First-principles data

| Crystal | Symmetry | System | Theory | Result |
|---|---|---|---|---|
| Ti3Co3Al2 | No. 155 | on the lattice of Mo3Co3Al2 | LDA | DOS within ~0.2 eV of E_F 0.965 states/eV per atom |
| NiCu5Al4 | P3m1 | - | rev-vdW-DF2 | magnetic moment 0.00 μB per atom |
| Mn2C | No. 140 | - | r2SCAN | magnetic moment 1.71 μB per atom |
| K2Hf2O5 | C2/m | - | r2SCAN | calculated bandgap energy 4.22 eV |
| InGa3BAs5 | No. 160 | at 6 GPa | GFN1-xTB (tight binding) | average volume per atom 20.5 Å³/atom |
| Sr2AsBr | R-3m | - | r2SCAN | effective mass of electrons 0.44 m0 |
| BaCuGa3 | I4mm | +0.8% biaxial strain in the (001) plane | TASK | calculated bandgap energy 0.00 eV |
| Bi2Se2S | No. 160 | - | rev-vdW-DF2 | hole effective mass m_h* harmonically averaged over directions 0.328 m0; G_H 21.98 GPa; VRH Young's modulus 54.67 GPa; C11 84.64 GPa; C12 24.56 GPa |